Computed values

r2SCAN+rVV10 gives C24H22O12P4Rb2 (P-1) an electron mass (at 7° from a) of 4.1 m_e, an electron mass (at 10° from the normal to the ac plane) of 21 m_e and an electron mass (at 6° from the normal to the ab plane) of 42 m_e.

r2SCAN+U+rVV10 predicts that BaBr$_{5}$Mn (No. 15) has an electron mass (along b) of 1.1 m_e.

r2SCAN+U+rVV10 predicts that AgCl$_{6}$MnTl (No. 149) has an electron mass (in the ab plane) of 0.32 m_e and an electron mass (along c) of 0.30 m_e.

r2SCAN+U predicts that CoNiO$_{6}$Y$_{2}$ (No. 148) has an electron mass (in the ab plane) of 1.8 m_e and an electron mass (along c) of 0.91 m_e.

r2SCAN+rVV10 predicts that AgBaScSe$_{3}$ (No. 11) has an electron mass (along b) of 0.38 m_e, an electron mass (at 6° from a) of 0.43 m_e and an electron mass (at 6° from the normal to the ab plane) of 2.6 m_e.

r2SCAN+U gives Ba$_{2}$O$_{6}$WZr (No. 139) an electron mass (in the ab plane) of 0.39 m_e.

r2SCAN predicts that AcCa$_{2}$NaO$_{4}$ (No. 139) has an electron mass (in the ab plane) of 0.77 m_e and an electron mass (along c) of 0.52 m_e.

r2SCAN predicts that Ca$_{2}$CdF$_{9}$Rb$_{3}$ (No. 164) has an electron mass (in the ab plane) of 0.60 m_e and an electron mass (along c) of 0.62 m_e.

r2SCAN+rVV10 gives ClI$_{3}$Th (No. 12) an electron mass (along b) of 6.2 m_e, an electron mass (at 8° from a) of 9.2 m_e and an electron mass (at 8° from the normal to the ab plane) of 43 m_e.

r2SCAN+rVV10 gives Br$_{2}$LaS$_{2}$ (No. 12) an electron mass (along [101]) of 3.4 m_e and an electron mass (at 5° from [10−1]) of 32 m_e.

r2SCAN+rVV10 gives Ac$_{2}$PuS$_{6}$Tl$_{3}$ (No. 12) an electron mass (along b) of 46 m_e.

r2SCAN gives Li$_{2}$Cr$_{2}$O$_{7}$·2H$_{2}$O (No. 15) an electron mass (at 17° from [101]) of 4.5 m_e, an electron mass (along b) of 8.6 m_e and an electron mass (at 12° from [10−1]) of 8.8 m_e.